First-principles data

rev-vdW-DF2 run on SnZrSe4 (P2/m) finished: heat of formation = -0.78 eV per atom
PBEsol+SOC run on OsThH6 (R-3m) finished: minimum optical phonon frequency ω_min at the Γ point (imaginary modes negative) = 71.55 1/cm
LDA run on BaNiSe3 (P63/mmc) finished: heat of formation = -0.95 eV per atom
optPBE-vdW run on Al2Be2Si2P3N3 (P1) (remark: doubtful) finished: hole eff. mass (directional harmonic avg.) = 0.681 m_0